Simulation summary

Compound  Symmetry  System  Functional  Remark  Result
Cu2ScCrO4  P-3m1  at 600 K  r²SCAN+U  -  lattice thermal conductivity 14 W m-1 K-1; κ_L (isotopically pure) 14 W m-1 K-1; phonon thermal conductivity κ_ph in grains of size 100 nm 9.2 W m-1 K-1; thermal diffusivity α (lattice only) 4.3 mm²/s; constant-volume heat capacity 3.24 MJ/(m³ K); heat-capacity-weighted relative anharmonic linewidth (% of phonon frequency) 2.8
thallium pentaphosphide (TlP5)  Pmc2_1  holes  r²SCAN+SOC  The undoped crystal's own electrons and holes change the coefficient by 10 μV/K or more up to 10¹⁸ per cm³ at 900 K, and the second set's often at heavier doping and lower temperature too. Those values hang on the gap, and on giving electrons and holes the same relaxation time. r2SCAN usually makes a gap too narrow. HSE06 gives these bands a gap of 1.67 eV  S at carrier concentration 1e+18 cm⁻³ and T = 900 K 744 uV/K; S at carrier concentration 1e+19 cm⁻³ and T = 900 K 571 uV/K; S at carrier concentration 1e+20 cm⁻³ and T = 900 K 373 uV/K; S at carrier concentration 1e+21 cm⁻³ and T = 900 K 180 uV/K
Au1 In1 O2  R-3m  temp. 600 K  r2SCAN  -  lattice thermal conductivity along the a axis 8.7 W m-1 K-1; phonon thermal conductivity along b 8.7 W m-1 K-1; c-axis lattice thermal conductivity 14 W m-1 K-1
Bi3 F1 Sr5  I4/mcm  holes  r²SCAN+SOC  The undoped crystal's own electrons and holes change the coefficient by 10 μV/K or more up to 10¹⁸ per cm³ at 300 K, up to 10¹⁹ at 600 K and up to 10¹⁹ at 900 K, and the second set's often at heavier doping and lower temperature too. Those values hang on the gap, and on giving electrons and holes the same relaxation time. r2SCAN usually makes a gap too narrow. HSE06 gives these bands a gap of 0.01 eV  S at carrier concentration 1e+18 cm⁻³ and T = 900 K 35 uV/K; S at carrier concentration 1e+19 cm⁻³ and T = 900 K 111 uV/K; S at carrier concentration 1e+20 cm⁻³ and T = 900 K 133 uV/K